Simulation summary

cubic LaRuGe3 (lanthanum ruthenium germanide) (Pm-3n, cubic) by DFT (r2SCAN) => density ρ 7.87 g/cm³, E_coh per atom 4.97 eV atom⁻¹, N(EF) 0.573 per eV per atom
rhombohedral tungsten difluoride dioxide (WO2F2) (R3c, rhombohedral), (10-11) slab by r²SCAN+rVV10 (remark: may be polar) => surface energy per unit area 1.54 J/m2